Calculated properties

r²SCAN run on ZrSi₂ (space group #63), freestanding (010) thin film (t = 3.96 nm), 26 atomic planes, Si termination top and bottom, bulk-truncated d12(Si–Zr) = 2.14 Å, 300 K, I ∥ [100] (remark: not checked against measurements) finished: G_ball/W = 16.6 G₀/nm, specific ballistic conductance Gb/A = 0.325 ×10¹⁵ S/m², ballistic conductance per unit area relative to bulk = 0.980, bulk-normalized conductivity (CRTA, same τ as bulk) = 0.816
PBE0-D3(BJ)//ωB97X-D3(BJ) run on gas-phase ion-pair formation e⁻ + Ti(NMe2)3(SMe) → Ti(NMe2)2(SMe)⁻ + NMe2⁺ (rearranged) + e⁻ (remark: not checked against measurements) finished: thermodynamic threshold (T = 0 K) = 8.62 eV
r²SCAN run on AlN (space group P63mc), ordered alloy with Be on 1 of 8 Al sites, wurtzite structure, neutral Al7BeN8 cell of symmetry P3m1, in tension along [0001], other stresses relaxed (remark: the cell distorts with no load, and only one orientation of that was followed) finished: transverse strain perpendicular to the loading direction and to [21̄1̄0] at 15% tensile strain = -1.4 %, transverse strain perpendicular to the loading direction and to [21̄1̄0] at 16.5% tensile strain = -1.4 %, transverse strain perpendicular to the loading direction and to [21̄1̄0] at 17.5% tensile strain = -1.4 %, transverse strain perpendicular to the loading direction and to [21̄1̄0] at 18.8% tensile strain = -1.3 %, transverse strain perpendicular to the loading direction and to [21̄1̄0] at 20% tensile strain = -1.2 %
r²SCAN molecular dynamics run on Si0.5Ge0.5(100)-(2×1), with one H on each dimer atom, then modified (added HF: 3.3 per nm²), recoil ejection of SiHF from the surface, kick along the outward normal to the group SiHF as a whole, which has 2 Si-Ge bonds to the surface and whose Si lies 3.13 Å below the highest atom, 1.22 nm² cell at 0 K, one trajectory after a recoil of 5.479 eV finished: potential energy change at 11.8 fs = 0.86 eV, potential energy change at 23.8 fs = 2.10 eV, potential energy change at 40.3 fs = 3.18 eV, potential energy change at 65.8 fs = 3.95 eV, potential energy change at 106.3 fs = 4.31 eV, potential energy change at 154.28 fs = 4.53 eV
a mean-field microkinetic model on RPBE//rev-vdW-DF2 (worse than guessing on published processes) run on thermal ALD of TaN on N-terminated ε-TaN(10-11) from TaI5, then H2, then NH3, doses: 10 Pa for 2 s then 100 Pa for 10 s then 100 Pa for 10 s, with 5 s purges (remark: this model missed its lab check; the model lacks some of a nitride's states, so a lack of growth may be false; self-limited growth, off the film's composition; the amount may depend on the film's assumed reach) finished: net N deposition per ALD cycle at 400 °C = 6.3 atoms/nm², net Ta deposition per ALD cycle at 400 °C = 3.9 atoms/nm²
transition-state theory on rev-vdW-DF2//r²SCAN+rVV10 run on β-Si3N4(0001) with 6.0 NH2 and 6.0 NH per nm², reaction N-WF3(NH2)2* + NH3 → N-WF2(NH2)3* + HF (co-reactant's ligand exchange; following N-H* + WF6 → N-WF5* + HF and then N-WF5* + NH3 → N-WF4(NH2)* + HF and then N-WF4(NH2)* + NH3 → N-WF3(NH2)2* + HF; the grafted W is bonded to one N of the surface; one surface proton has also moved), 1.50 nm² cell (remark: r2SCAN+rVV10 missed its lab check on barriers; a higher saddle may lie on the way; other bonds change too; the products lie above the transition state) finished: base-10 logarithm of the forward reaction rate constant (s⁻¹) from the adsorbed complex at 100 °C = 4.3, base-10 logarithm of the forward reaction rate constant (s⁻¹) from the adsorbed complex at 200 °C = 6.5, base-10 logarithm of the forward reaction rate constant (s⁻¹) from the adsorbed complex at 300 °C = 8.0, base-10 logarithm of the forward reaction rate constant (s⁻¹) from the adsorbed complex at 400 °C = 9.1
HSE06 ΔSCF on r²SCAN geometries run on A-La₂O₃, Ge–vacancy defect pair (Ge(La)–V(La)), charge -2, atom: Ge with 4 O at 1.76 to 1.80 Å, part of the defect (remark: such values missed their lab check) finished: ΔEB(Ge 2p) relative to Ge_La (q = +1) = -0.52 eV
dielectric-dependent r²SCAN hybrid on r²SCAN geometries run on GaP (space group #216), interstitial Li atom at the Ga-type core of a perfect 60-degree dislocation, Burgers vector 1/2⟨110⟩, line along ⟨110⟩, glide plane (111), core structure: glide set, with a 5/7 ring and a single period, one defect per 15.4 Å of line (remark: the same calculation in r2SCAN missed its lab check in Si; the core shifts or is rebuilt, so it depends on the defects' spacing; includes the potential of a charged line, which depends on the cell) finished: binding energy to the dislocation (positive = attractive) for a mid-gap Fermi level, charge state -1 at the core and +1 in the bulk = 0.23 eV
r²SCAN run on amorphous In-Ga-Zn oxide (In:Ga:Zn = 1:1:2), O atom (neighbours Ga at 1.83 Å (which has 4 O), Zn at 1.92 Å (4 O), Zn at 1.92 Å (4 O); 3.45 Å from the defect) at an O vacancy (charge +2; the missing O was bonded to 4 Zn; nearest metals Zn at 2.2 Å, Zn at 2.5 Å, Zn at 2.6 Å, Ga at 3.3 Å and Ga at 3.6 Å) (remark: such values missed their lab check; a learned potential made the glass) finished: ¹⁷O NMR quadrupolar coupling parameter C_Q = 4.34 MHz, asymmetry ηQ of the quadrupole coupling tensor = 0.38
r²SCAN+rVV10 run on Ga-doped antipolar orthorhombic Pbca ZrO₂ with 6.25% Ga on the cation sites and 1.56% charge-compensating O vacancies on the O sites, εxx = εyy = 0% referred to the polar phase's (001) plane, this phase's own lowest-energy orientation, one SQS realization, Zr₃₀Ga₂O₆₃ finished: effective coordination number of Ga = 5.1, mean bond distance of Ga to its bonded neighbours = 1.987 Å, effective coordination number of Zr = 6.7, mean bond distance of Zr to its bonded neighbours = 2.144 Å, effective coordination number of O = 3.4, mean bond distance of O to its bonded neighbours = 2.132 Å
rev-vdW-DF2//r²SCAN+rVV10 run on otherwise H-covered GaN(0001), strained by +3.0% in its plane, reaction NH3(g) + CH3* → NH2* + CH4(g) (exchange with a surface group; the molecule's H atom bonds to the surface group's C atom, and the rest of the molecule stays on the surface) at a surface Ga atom, H on three top atoms in four, a neighbouring Ga bears H, 1.11 nm² cell (remark: not checked against measurements) finished: activation energy from the adsorbed state = 1.45 eV, ΔETS with reactants at infinite separation as reference = -0.25 eV, barrier for the back reaction of the adsorbed products = 0.29 eV
PBEsol (partly with r²SCAN force constants) + T-matrix run on ZnInGaO₄ (space group #160), substitutional Zr on the Zn site, modeled as ordered, charge state q = +2 (remark: not checked against measurements; the defect's scattering is probably a little low; a charged defect's resonance can depend on the cell's size; the real, disordered material conducts heat much less well) finished: lowest phonon resonance frequency (sharp or broad resonance) in the scattering phase shifts = 2.5 THz
RPBE run on diffusion of sulfur in bulk molybdenum (remark: the same calculation in r2SCAN missed its lab check) finished: substitutional S energy relative to the most stable S site there = 0.00 eV, energy penalty for S as an interstitial or interstitialcy relative to its most stable state there = 2.49 eV
HSE06 on r²SCAN+rVV10 geometries run on 2H-phase MoTe₂ (P63/mmc) with 6.25% substitution of Se for Te (dopant density 1.6×10²¹ cm⁻³), layered bulk crystal, periodic neutral dopants, pristine r2SCAN+rVV10 cell, no SOC (remark: not checked against measurements) finished: free carriers per dopant in the host bands = 0.00, computed EC − EV of the undoped host = 1.181 eV, computed E_LUMO − E_HOMO of the doped cell over the sampled k-points = 1.176 eV
transition-state theory on RPBE run on one W adatom on the Ti(0001) surface biaxially compressed by 3% (remark: not checked against measurements; functionals disagree on its spin; the clean slab's structure differs between functionals; the prefactor is assumed, and may be tenfold off; only a scale, as the barrier is under 3 kT) finished: jump rate per path along the easiest diffusion direction at 400 °C = 7.7e+11 s⁻¹
HISS run on an N vacancy with added H near the interface of Al2SiO5 on GaN(0001), 1.5 Å into the GaN from interface 1, the Ga face, (0001), of GaN against Al2SiO5 (remark: one site in one model; the passivant doesn't stay bonded at the defect; includes a wider rearrangement of the stack; its depth differs with its charge; the same calculation in HSE06 missed its lab check) finished: +4/+2 CTL relative to the GaN VBM = 2.27 eV, +2/0 CTL relative to the GaN VBM = 3.02 eV
DD-PBE0 on HSE06 geometries run on diamond-cubic Ge (space group Fd-3m), interstitial Zn, at the measured lattice, charge +1, spin 1/2, about Td symmetry, nucleus: Ge with 4 Ge at 2.44 to 2.45 Å, 4.71 Å from the atom with the most spin, mean of 12 alike (remark: probably depends on the cell's size; the isotropic part lacks core polarization) finished: ⁷³Ge Fermi contact hyperfine interaction = -3.18 MHz, ⁷³Ge axial hyperfine parameter b (defined by A∥ = a + 2b) = -0.36 MHz
ωB97M-V/SMD//B3LYP-D4 run on the first intermediate in the aqueous cleavage of the Si-N bond of Si(OH)3-NHSiH3 (a cluster model of silicon nitride) by F⁻, 6 further explicit waters, etchant at 1 mol/L, associative path; at this point: adduct finished: Wiberg index of the scissile Si–N bond to the leaving group = 0.74, q_IAO(central Si) = 1.85 e, IAO-derived partial atomic charge on the N being displaced = -1.19 e, Wiberg bond index of the newly formed Si–F bond = 0.42
RPBE ΔSCF on r²SCAN+rVV10 geometries run on bare Cu(100) surface, F atom (bonded to 2 Cu of the surface; one of 2 alike) of reacted F2 (split into 2 × F (on Cu)), adsorption density 0.99 nm⁻² (remark: its lab check passed, but had no case like this; other products may be lower) finished: F 1s BE (vs. EF, one-point calibration to experiment) = 682.83 eV
PBEsol ΔSCF on r²SCAN+rVV10 geometries run on fluorinated monoclinic HfO2(001), with 7.6 bridging F per nm², C atom (bonded to 2 C and N) of intact adsorbed aniline, coverage 0.95 per nm² (remark: not checked against measurements; one of several forms of this termination; the surface is metastable, as it has a lower form) finished: ΔEB(C 1s) relative to C bound to N and 2 C in aniline(g) = -0.01 eV
PBE0-D3(BJ)//ωB97X-D3(BJ) run on the gas-phase dissociative ionization e⁻ + ScH(OiPr)2 → Sc(OiPr)2 + H⁺ + 2 e⁻ (remark: not checked against measurements) finished: thermodynamic threshold (T = 0 K) = 16.54 eV
r²SCAN run on P-4m2 phase of Si₃Ge with antimony substituted for 0.521% of its silicon atoms (1.9×10²⁰ dopants per cm³), ordered alloy, neutral dopant supercell, mm2 site bonded to 2 Si and 2 Ge, cell not relaxed after doping (undoped r2SCAN lattice), no spin-orbit (remark: not checked against measurements; another form is close in energy, and other methods may prefer it) finished: rms electron–defect scattering matrix element of the dopant multiplied by supercell volume Ω, for q = 0.40 Å⁻¹ at 0.20 eV from the conduction band edge = 35 eV Å³
LAK on r²SCAN geometries run on amorphous In-Ga-Zn-O (In:Ga:Zn = 2:3:1), O atom (bonded to 2 Ga and 1 Zn at 1.81 to 2.04 Å), undefected host, quenched structure no. 4 (remark: such values missed their lab check; a learned potential made the glass) finished: ¹⁷O NMR quadrupolar coupling parameter C_Q = 4.02 MHz
r²SCAN run on ordered In₀.₂₅Al₀.₇₅As (space group #215), substitutional Ru on the Al site, ordered alloy (remark: this charge state isn't settled) finished: r_min(Ru–As), charge state q = -1 = 2.44 Å, displacement of Ru from the lattice site in charge state -1 = 0.00 Å
TASK run on near-interfacial V_O defect with one N atom added, a-Al₂O₃ on a-InGaZnO₄, z = 1.5 Å into amorphous InGaZnO₄, with z = 0 at interface 1 (remark: one site in one model; a metastable level in HSE06; the defect moves or rebonds away from this site; a nearby site is lower; a lower state of another sort isn't counted; includes a wider rearrangement of the stack; the same calculation in HSE06 missed its lab check) finished: trap energy ET − EV for the +4/+3 transition, with respect to the a-InGaZnO₄ valence band = 1.08 eV
DD-RSH-CAM run on MgAl2O4 spinel (space group Fd-3m), Cd on Mg's site finished: most positive thermodynamically stable charge state = 1 e, lowest value of q among the stable charge states = -1 e
LAK on r²SCAN geometries run on amorphous In-Ga-Zn-O (In:Ga:Zn = 4:1:1), O atom (bonded to 4 In; 2.60 Å from the defect) at an O vacancy (charge +2; the missing O was bonded to 4 In; nearest metals In at 2.2 Å, In at 2.5 Å, In at 2.5 Å, In at 2.6 Å and In at 3.1 Å) (remark: such values missed their lab check; a learned potential made the glass) finished: ¹⁷O NMR quadrupolar coupling parameter C_Q = -2.28 MHz
RPBE//rev-vdW-DF2 run on gas-to-solid reaction forming one MoSi₂(s) from MoBr₄(g) and 12 SiHCl₃(g), with 4 SiBrCl₃(g), 6 SiCl₄(g) and 6 H₂(g) as by-products (remark: this method missed its lab check, putting depositions too far uphill) finished: electronic energy of reaction = -2.02 eV, reaction Gibbs energy at 200 °C with all gaseous species at partial pressures of 1 bar = -2.86 eV, reaction Gibbs energy at 300 °C with all gaseous species at partial pressures of 1 bar = -2.99 eV, reaction Gibbs energy at 400 °C with all gaseous species at partial pressures of 1 bar = -3.12 eV
r²SCAN+rVV10 run on amorphous phase of GeSe₂, reaction Ge-Se + HF → Ge-F + H-Se of one molecule with one Ge-Se bond, at one 2.4 Å Ge–Se bond picked for a low product, with the attacked Ge bonded to 4 Se, and the leaving Se to 2 Ge at 79° to the bond, with the molecule next to it before reaction (remark: a learned potential made the glass) finished: distance of the departing selenium atom from the attacked germanium atom = 2.42 Å, distance between the attacked Ge and the F of the molecule = 3.50 Å, F(molecule)–H(transferred) distance = 0.95 Å, distance of the transferred hydrogen atom from the leaving selenium atom = 2.35 Å
HSE06+D3(BJ) run on an O vacancy near the interface of amorphous Al2O3 on SnO(001), 0.8 Å into the amorphous Al2O3 from interface 2, at a site bonded to 2 Al (remark: one site in one model; one charge is only metastable; includes a wider rearrangement of the stack; not converged with the cell's size; a lower structure may be missing; this method missed its lab check; includes rebonding) finished: ΔQ = (Σ mi ΔR_i²)^½ between charge states +2 and +1 = 15.0 amu^½ Å
RPBE on rescaled r²SCAN geometries run on Mo₃Si (space group #223), free-standing [100] NW (diameter 0.78 nm), modeled as a periodic Mo₁₂Si₄ cell of 16 atoms finished: highest atom-resolved magnetic moment = 0.37 μ_B, lowest signed atom-resolved magnetic moment (positive along the largest moment) = -0.08 μ_B, net total of the atom-resolved magnetic moments (16-atom cell) = 1.86 μ_B
HISS run on O_i defect in amorphous In-Ga oxide, cation ratio In:Ga = 1:1, avg. over sites (remark: a learned potential made the glass; not checked against measurements; it may sooner change its charge at some sites; a lower hop is often missed) finished: lowest single-hop barrier (charge -2, the spare oxide ion moves on) = 0.98 eV